DFT results

A gallium–oxygen divacancy in InGaZnO4 (P2/m) (ordered alloy) was studied in DFT-HSE06, where its acceptor ionization energy (-1/0) equals 1.11 eV and its acceptor level (-1/0) below E_c equals 1.87 eV. Mg on Y's site in Y6MoO12 (R-3) was studied in r2SCAN with HSE06 band edges (remark: further charges may be stable), where its transition level (-1/+1) above E_v equals 1.17 eV and its transition level (-1/+1) below E_c equals 2.48 eV. A native Cd interstitial in KCdSb (P4/nmm) was studied in DFT-HSE06 (remark: further charges may be stable), where its donor level (0/+1) above E_v equals 0.30 eV and its donor ionization energy (0/+1) equals 0.07 eV. Within r2SCAN+rVV10 with HSE06 band edges, F on the S site in AsS (Pbcn) (Wyckoff position 8d at (0.13, 0.12, 0.45)) is found to have a transition level (-1/+1) above E_v of 0.66 eV and a transition level (-1/+1) below E_c of 0.55 eV. Within DD-RSH-CAM, F on the O site in alpha-cristobalite GeO2 is found to have a transition level (-1/+1) above E_v of 5.90 eV and a transition level (-1/+1) below E_c of 2.29 eV. C on As's site in CdGa4As4S (R3m) (site 3a at 0 0 0.25) was studied in DFT-HSE06, where its acceptor ionization energy (-1/0) equals 0.04 eV and its acceptor level (-1/0) below E_c equals 1.20 eV. N on the C site neighboring a C monovacancy in β-SiC was studied in DFT-HSE06, where its triple donor level (+2/+3) above E_v equals 1.22 eV, its triple donor level (+2/+3) below E_c equals 1.01 eV, its double donor level (+1/+2) above E_v equals 1.31 eV, its double donor level (+1/+2) below E_c equals 0.91 eV, its donor level (0/+1) above E_v equals 1.91 eV and its donor ionization energy (0/+1) equals 0.32 eV. Te on Cd's site in CdZnTe2 (I-42d) was studied in r2SCAN+rVV10 with HSE06 band edges, where its double donor level (+1/+2) above E_v equals 0.08 eV, its double donor level (+1/+2) below E_c equals 1.80 eV, its donor level (0/+1) above E_v equals 0.46 eV, its donor ionization energy (0/+1) equals 1.42 eV, its acceptor ionization energy (-1/0) equals 1.34 eV and its acceptor level (-1/0) below E_c equals 0.53 eV.